{"compound": "MnFeCo₃Pt₃", "space_group": "No. 99", "method": "GGA-PBEsol", "enthalpy of formation [eV atom⁻¹]": -0.08}
{"compound": "Pd₂CuGe", "space_group": "No. 225", "method": "HSE", "remark": "doubtful: it includes the strain energy of another functional's geometry", "enthalpy of formation [eV atom⁻¹]": -0.47}
{"compound": "AlSbSe₄", "space_group": "No. 10", "method": "rev-vdW-DF2", "enthalpy of formation [eV atom⁻¹]": -0.39}
{"compound": "Y₃ScO₆", "space_group": "No. 146", "method": "HSE", "remark": "doubtful: it includes the strain energy of another functional's geometry", "enthalpy of formation [eV atom⁻¹]": -3.69}
{"compound": "Lu₄AlSiNO₈", "space_group": "No. 14", "method": "HSE", "enthalpy of formation [eV atom⁻¹]": -3.27}
{"compound": "ordered Sn₀.₅Si₀.₅O₂", "space_group": "No. 160", "method": "PBEsol+D3(BJ)", "remark": "doubtful: it includes the strain energy of another functional's geometry", "enthalpy of formation [eV atom⁻¹]": -1.87}
{"compound": "Nb8Rh", "space_group": "Fmmm", "method": "HSE", "enthalpy of formation [eV atom⁻¹]": -0.17}
{"compound": "MgAl2Nb6C3", "space_group": "Cc", "method": "HSE", "remark": "doubtful: it includes the strain energy of another functional's geometry", "enthalpy of formation [eV atom⁻¹]": -0.58}
{"compound": "W₂CoNi₂Si₄", "space_group": "No. 156", "method": "LDA", "enthalpy of formation [eV atom⁻¹]": -0.12}
{"compound": "LiLuNiSn", "space_group": "No. 216", "method": "GGA-PBEsol", "enthalpy of formation [eV atom⁻¹]": -0.61}
{"compound": "ordered LiSn₁.₅Ge₀.₅Te₃", "space_group": "No. 12", "method": "GGA-PBEsol", "enthalpy of formation [eV atom⁻¹]": -0.40}
{"compound": "BaVI₄", "space_group": "No. 10", "method": "r2SCAN+rVV10", "remark": "doubtful: it includes the strain energy of another functional's geometry", "enthalpy of formation [eV atom⁻¹]": -1.61}
{"compound": "CrRhGa", "space_group": "No. 156", "method": "MACE-MPA-0 (machine-learned potential)", "enthalpy of formation [eV atom⁻¹]": -0.30}
{"compound": "YRh3B2", "space_group": "P6/mmm", "method": "vdW-DF2", "enthalpy of formation [eV atom⁻¹]": -0.64}
{"compound": "Mn₂Co₄GeSb", "space_group": "No. 123", "method": "r2SCAN-L", "remark": "doubtful: it includes the strain energy of another functional's geometry", "enthalpy of formation [eV atom⁻¹]": -0.19}
{"compound": "HfTaCoSi₂", "space_group": "No. 119", "method": "GGA-PBEsol", "enthalpy of formation [eV atom⁻¹]": -0.16}